Computed values

Task: estimate the r²SCAN+rVV10 result for the (10-11) surface of O3-NaCoO2 (R-3m) (no spin).
Answer: E_surf 1.8 J/m^2

Q: What does r²SCAN+rVV10 give for a (110)-oriented BeIn2GeN4 surface (I-4, tetragonal)?
A: The E_surf is 2.2 J/m^2.

Task: estimate the DFT (r2SCAN) result for the (10-13) surface plane of Au3Hg intermetallic (P6_3/mmc, hexagonal).
Answer: E_surf 0.6 J/m^2

Q: What does r²SCAN+rVV10 give for a (10-10)-oriented tin monoxide surface (R3, rhombohedral)?
A: The E_surf is 0.6 J/m^2.

Task: estimate the DFT (r2SCAN) result for the (0001) surface plane of PtAu4 intermetallic (R-3m, rhombohedral).
Answer: E_surf 0.9 J/m^2

Task: estimate the DFT (r2SCAN) result for the (0001) surface of Sc3Ni2AuSnSb2 (P3m1) (no spin) (remark: may be polar).
Answer: E_surf 1.4 J/m^2

Task: estimate the DFT (r2SCAN) result for the (11-21) surface plane of RhSn intermetallic (P6/mmm, hexagonal).
Answer: E_surf 1.4 J/m^2

Task: estimate the DFT (r2SCAN) result for a (001)-oriented CaTa3ON5 surface (Cmcm, orthorhombic) (remark: may be polar).
Answer: E_surf 1.4 J/m^2

Task: estimate the DFT (r2SCAN) result for the (010) surface plane of LiMgH3 (lithium magnesium hydride) (Pnma, orthorhombic).
Answer: E_surf 0.5 J/m^2

Q: What does DFT (r2SCAN) give for the (10-10) surface plane of TiWC2 (titanium tungsten carbide) (P6_3/mmc, hexagonal)?
A: The E_surf is 2.9 J/m^2.

Task: estimate the r²SCAN+rVV10 result for the (10-10) surface plane of KMoF7 (potassium molybdenum fluoride) (R3, rhombohedral).
Answer: E_surf 0.2 J/m^2

Q: What does r²SCAN+rVV10 give for a (01-18)-oriented LaY3Rh3PtSbTe3 surface (R3m, rhombohedral) (remark: may be polar)?
A: The E_surf is 1.2 J/m^2.